Calculated properties

rhombohedral Al5P3As2 [No. 160], (11-20) surface, film 7.9 angstroms in thickness; r²SCAN (remark: doubtful: it includes the strain energy of another functional's geometry); γ_surf: 0.94 J m⁻²
orthorhombic SnCoSc [No. 69], (110) surface, film 6.8 angstroms in thickness; GGA-PBEsol; DOS within ~0.2 eV of E_F: 0.866 states/eV per atom